{"formula": "Si(001)-(2×1) slab with the remaining surface sites passivated by hydrogen", "case": "band of the rock of SiH3 bonded to Si (2 modes per cell) at the reacting site after the step Si2H6(g) → SiH3* + SiH3* (at the two atoms of one dimer (bare Si and bare Ge)), supercell cross-section 2.4 nm²", "xc": "PBEsol", "remark": "not checked against measurements; the product may have lower forms", "IR band intensity per simulation cell (electric field along the surface normal) [km/mol]": 1.1}
{"formula": "SiO2(101) (α-cristobalite, 4.9 single silanols/nm²)", "case": "band of the O-H stretch of OH bonded to Si (one mode per cell) at the reacting site after the step O-H* + MoOCl4 → O-MoOCl3* + HCl, supercell cross-section 1.6 nm²", "xc": "rev-vdW-DF2", "remark": "not checked against measurements; the product may have lower forms", "IR band intensity per simulation cell (electric field along the surface normal) [km/mol]": 8.9}